| formula | symmetry | system | functional | remark | result |
|---|---|---|---|---|---|
| GaAlPSb | No. 25 | +2% equibiaxial strain in (010) | GGA-PBEsol | - | lowest zone-center optical phonon frequency (negative if imaginary) 75.95 1/cm |
| TaMoS2Se2 | No. 156 | - | PBE+D3(BJ) | - | cell length a 3.287 Å; c 24.71 Å; mass density 7.170 g/cm^3; mean nearest-neighbour (NN) spacing 2.489 Å; min. S–1NN distance 2.421 Å; maximum distance from S to its first-shell neighbors 2.449 Å |
| ScGa2AlO6 | No. 146 | - | GGA-PBEsol | - | direction-averaged hole mass m_h (harmonic mean) 2.241 m_0 |
| Cu2AlGaS4 | No. 82 | -2% equibiaxial strain in (001) | GGA-PBE | doubtful | static dielectric constant 10 |
| Zn4WO7 | No. 216 | +2% equibiaxial strain in (111) | SevenNet-l3i5 (machine-learned potential) | - | strain energy E_s 6.761 meV atom⁻¹; average in-plane stress (tensile positive) 3.978 GPa |
| Ge2SiN4 | No. 9 | - | GGA-PBEsol | - | min. Si–1NN distance 1.750 Å; maximum distance from Si to its first-shell neighbors 1.779 Å |
| Pt3Ni3Pb2 | P-4m2 | - | GGA-PBEsol | - | mass density 16.09 g/cm^3; mean nearest-neighbour (NN) spacing 2.745 Å; cell length a 3.914 Å; c 7.920 Å; ⟨d_NN⟩ (Pb site, 12-fold coordination) 2.779 Å |
| CoSi | Pm-3m | on the lattice of RuSi | GGA-PBE | - | electronic density of states near the Fermi level (within about 0.2 eV) 0.655 states/eV per atom; average Fermi velocity 3.094 10⁵ m/s; degree of spin polarisation around E_F -46.36 %; largest on-site spin moment 0.830 Bohr magnetons; unscreened plasma energy averaged over polarisation directions 5.275 eV; ρ × λ (directional average) 11.92 10⁻¹⁶ Ω m² |
| CaPbSe2 | No. 166 | - | DFT-LDA | - | lowest zone-center optical phonon frequency (negative if imaginary) 73.47 1/cm |
| InGaAsP | P3m1 | - | GGA-PBE | - | volume per atom 25 Å^3/atom |
| ordered Ge0.125Si0.875C | No. 156 | uniaxial [0001] strain of -2.25% | GGA-PBEsol | - | calculated energy gap 1.9 eV |
| Ga5AlAs5Sb | P3m1 | - | HSE03 | - | calculated energy gap 0.3 eV |